DFT results

Q: What does r2SCAN on r2SCAN+rVV10 geometries give for a surface Ni atom (bonded to 4 Si, and to Cl of the adsorbate; 0.2 Å above the adsorbate-free surface's top heavy atom; one of 2 alike) beside intact adsorbed SOCl2 on bare NiSi (010) substrate (Pnma axes, b < a, c) (surface coverage 0.89 nm⁻²) (remark: the thin slab distorts; the surface is metastable, as it has a lower form; at best metastable, as a reacted form is lower)?
A: The ground-state q_Bader(Ni) is -0.33 e and the Bader charge of Ni with the core hole (hole charge included) is 0.02 e.